Computed values

Compound & Space group & Functional & Result \\
\hline
monoclinic potassium iron(III) pyrophosphate & P21/c, No. 14 & r2SCAN+U & potassium 3p occupation number per atom 6.0; occupied K 3p band centre relative to the VBM -11.09 eV; iron 3d occupation number per atom 5.6; occupied Fe 3d band centre relative to the VBM -5.72 eV; phosphorus 3p occupation number per atom 1.1; occupied P 3p band centre relative to the VBM -5.24 eV \\
monoclinic lutetium hafnate & C2/m, No. 12 & r²SCAN & density of states effective mass for electrons 0.47 m₀; conduction band effective density of states N_c at 300 K 8.1e+18 per cm³; CB1–CB2 separation 1.19 eV; hole mass 2.2 m₀; valence band DOS mass 2.5 m₀; 300 K effective density of valence-band states N_V 1e+20 per cm³ \\
monoclinic Ca4Au5Ge3 & Cm, No. 8 & r²SCAN & theoretical E_g (with SOC) 0.00 eV \\
CeRhZn & Pnma & r²SCAN & formation energy -0.71 eV/atom \\
monoclinic Mn2TaTe3 & P21/m, No. 11 & r2SCAN+rVV10 & minimum manganese–tellurium bond distance d_min 2.65 Å; minimum tantalum–tellurium bond distance d_min 2.83 Å \\
hexagonal LaPt6B2 & P6/mmm, No. 191 & r²SCAN & lanthanum 5d occupation number per atom 2.0; occupied La 5d band centre relative to E_F -3.57 eV; lanthanum 4f occupation number per atom 0.2; occupied La 4f band centre relative to E_F -2.76 eV; platinum 5d occupation number per atom 8.9; occupied Pt 5d band centre relative to E_F -3.75 eV \\
VMn3Co4 & I4/mmm & r²SCAN & density of states at the Fermi level 0.20 per eV per atom \\
tetragonal IrCu2Zn & P4/mmm, No. 123 & r²SCAN & reflectance at a wavelength of 450 nm 54 %; reflectance at a wavelength of 550 nm 58 %; reflectance at a wavelength of 633 nm 61 %; reflectance at a wavelength of 650 nm 60 % \\
orthorhombic Nb3CoB7 & Cmcm, No. 63 & r²SCAN & bare intraband plasma frequency ħω_p 3.49 eV; lowest volume plasmon energy E_p 23.42 eV; −ε_1/ε_2 at 633 nm 0.20; solar absorptance of an opaque sample 38 %; luminous transmittance of a 10 nm thick film 20 %; hyperbolic bandwidth 0.00 eV \\
monoclinic K6O2S & C2/m, No. 12 & r2SCAN+rVV10 & density of states effective mass for electrons 0.45 m₀; conduction band effective density of states N_c at 300 K 7.5e+18 per cm³; CB1–CB2 separation 1.67 eV; hole mass 9.5 m₀; valence band DOS mass 16 m₀; 300 K effective density of valence-band states N_V 1.6e+21 per cm³ \\
Ca2Rh & I4/mmm & r2SCAN+rVV10 & CIE L* 78; CIE a* 3; b* coordinate in CIELAB colour space 1; CIELAB chroma 3 \\
orthorhombic YSc4S6 & Cmcm, No. 63 & r²SCAN & reflectance at a wavelength of 450 nm 14 %; reflectance at a wavelength of 550 nm 9 %; reflectance at a wavelength of 633 nm 29 %; reflectance at a wavelength of 650 nm 36 % \\
tetragonal Rb5LiO2Se & P4/mmm, No. 123 & r2SCAN+rVV10 & mean atomic volume 30.5 Å3/atom \\
monoclinic Hf3TiN & C2/m, No. 12 & r²SCAN & reflectance at a wavelength of 450 nm 51 %; reflectance at a wavelength of 550 nm 52 %; reflectance at a wavelength of 633 nm 51 %; reflectance at a wavelength of 650 nm 51 % \\
rhombohedral TiTa3Cr8 & R3m, No. 160 & r²SCAN & formation energy 0.05 eV/atom \\
IrSnBi & F-43m & HSE & theoretical band gap 0.00 eV \\